Computed values

Task: estimate the r2SCAN result for a phosphorus antisite on the indium site complexed with a phosphorus antisite on the indium site (P_In–P_In) in InP (charge 0, C1 symmetry, local vibrational mode: the 13th highest of 15 found about its light atoms, in a phonon gap) (remark: further local modes may be missing).
Answer: squared mass-weighted eigenvector weight on the defect's P having the longer P-P nearest-neighbor distance 0.36, squared amplitude of the mode's normalized mass-weighted eigenvector on one P atom 2.19 Å from the defect's P 0.13, fraction of the mode's kinetic energy on the defect P whose nearest-P distance is the shorter 0.08, squared amplitude of the mode's normalized mass-weighted eigenvector on one P atom 2.27 Å from the defect's P 0.07, squared amplitude of the mode's normalized mass-weighted eigenvector on one P atom 2.28 Å from the defect's P 0.06 and squared amplitude of the mode's normalized mass-weighted eigenvector on one P atom 2.29 Å from the defect's P 0.05